| Crystal | Space group | measured | Method | Remark | Enthalpy of formation [eV per atom] |
|---|---|---|---|---|---|
| NbMo3Te8 | P-6m2 | - | rev-vdW-DF2 | - | -0.30 |
| BaAl2ZrO6 | R32 | - | SevenNet-0+D3(BJ) (machine-learned potential) | - | -2.99 |
| ScInGaBN4 | P2/m | - | PBE | doubtful: it includes the strain energy of another functional's geometry | -0.45 |
| LuCuNCl | P3m1 | - | PBEsol | - | -1.12 |
| Hf3MoN4 | Imm2 | - | LDA | - | -1.77 |
| TaMoB2 | R-3m | - | MACE-MPA-0 (machine-learned potential) | - | -0.47 |
| Ti3Mo3C2N4 | P-3m1 | - | PET-MAD-S 1.6 (machine-learned potential) | - | -0.74 |
| Sn5Ge7 | C2 | - | MACE-MPA-0 (machine-learned potential) | - | 0.16 |
| MoSSe | P-6m2 | - | PBE+D3(BJ) | - | -0.84 |
| Zn2ScAl3O8 | Cm | - | MACE-MPA-0+D3(BJ) (machine-learned potential) | - | -2.81 |
| ordered PdGe0.5Si0.5 | P2_1 | - | r²SCAN | doubtful: it relaxed to a cell whose proportions differ from the given one's by over 8% | -0.31 |
| B1 yttrium(III) nitride | - | formation enthalpy = -71.5 kcal/mol, or -1.55 eV/atom (fcc, 298 K) | PET-MAD-S 1.6 (machine-learned potential) | - | -2.01 |
| VCoSn | P-62c | - | PBE | - | 0.04 |
| SnZn4SeTe4 | Cm | - | PBEsol | - | -0.29 |
| MgSn2ZnO4 | P3m1 | - | r²SCAN | doubtful: it includes the strain energy of another functional's geometry | -1.55 |
| NbWS3Se | P3m1 | - | LDA | doubtful: it includes the strain energy of another functional's geometry | -1.08 |